formula; symmetry; case; method; remark; result; experiment
HgSrBaGe; P42/mmc; -; AM05; doubtful: it includes the strain energy of another functional's geometry; E − E(F-43m ordering) 93.12 meV atom⁻¹; -
S2As2O9; P21/c; under 1.5 GPa; rVV10; -; direction-averaged hole mass mh (harmonic mean) 2.158 m_0; -
SnSi4C; Imm2; -; PBEsol; -; calculated VBM–CBM gap 0.00 eV; -
α-Cu4Ti; -; +3% isotropic strain within the (001) plane; r²SCAN; -; "unit cell dimension a 5.979 Å; cell length c 3.491 Å; density 8.038 g cm⁻³; ⟨dNN⟩ 2.566 Å; shortest center-to-vertex distance in the Ti coordination polyhedron 2.592 Å; maximum distance from Ti to its first-shell neighbors 2.649 Å"; unstrained Cu4Ti (α, D1a, MoNi4 type, I4/m): a = 5.84, c = 3.62 Å
TiZr4ScGe4; P4/m; -; r2SCAN+SOC; -; D(E) averaged from about 0.2 eV below to about 0.2 eV above EF 0.848 states/eV per atom; -
AlFeMn2Nb2; Cmcm; -; PBEsol; -; cell volume per atom 13.3 Å3/atom; -
Ag2CeK2S4; C2/m; -; PBEsol; -; cell volume per atom 23.6 Å3/atom; -
BaPb2Ta2O8; R3m; -; OFR2; -; electron band mass 0.99 m_0; -
B1 zirconium(III) nitride; -; -; r²SCAN; -; "elastic constant C44 128.0 GPa; VRH Poisson's ratio 0.249; longitudinal sound speed in the polycrystalline material 8.108 km/s; polycrystalline transverse sound velocity 4.690 km/s; θD from elastic constants 675.9 K"; C44 = 138 GPa (rock salt), Poisson's ratio = 0.25, Debye temperature = 515 K (B1, calorimetric, computed per mole of metal atoms, not per mole of all atoms, low-temperature specific heat)
Pt2Co5Ni3; P3m1; -; r²SCAN; -; net magnetization 1.19 μB/atom; -
WZrN2; P-6; -3% (0001) biaxial strain, out-of-plane dimension fixed; PBEsol; -; "D(E) averaged from about 0.4 eV below to about 0.4 eV above EF 0.158 states/eV per atom; elastic strain energy 49.24 meV atom⁻¹; mean in-plane stress σ∥ (positive = tensile) -23.87 GPa"; -
AlZn2La4; R-3m; -; r²SCAN; -; bulk modulus B 38 GPa; -